r²SCAN gives heavily carbon-doped Si3Ge (P-4m2) with 4.17% silicon-site substitution (1.5×10²¹ cm⁻³) (ordered alloy, periodic array of neutral dopants, site beside 4 Si, at the undoped r2SCAN lattice, a competing form, moved to the site beside 2 Si and 2 Ge, site symmetry mm2) (remark: not checked against measurements) an excess energy over the preferred structure with the dopant on a site of -42m symmetry of 0.260 eV, an average C nearest-neighbor distance of 2.068 Å, a smallest interatomic separation between C and its nearest neighbors (NN) of 2.006 Å, a maximum nearest-neighbor (NN) distance d_max of C of 2.130 Å and an off-centre displacement of carbon of 0.04 Å.